Simulation summary

According to r2SCAN, the (110) triclinic Pb$_{7}$S$_{2}$Se$_{2}$Te$_{3}$ surface (#2) (8.5 Å film) has an IP of 4.92 eV. According to N12, Sb substituting for Se (next to 2 Ba, 1 Ca and 3 Sr) in BaSr2CaSe4 (P2/m) (1 in 16) has a total magnetization of the cell of 0.999 μ_B and a largest atomic spin magnetic moment of 0.245 μ_B. According to PBE0@PBE, the (11$\bar{2}$0) rhombohedral InNaSe$_{2}$ surface (#166) (9.9 Å film) has a calculated energy band gap of 2.56 eV. According to HSE06, the (110) tetragonal CrCs$_{4}$Te$_{4}$ surface (#121) (5.3 Å film) (remark: doubtful: the step to a band edge, which was taken from another method's bands, may not hold here) has an IP of 3.83 eV.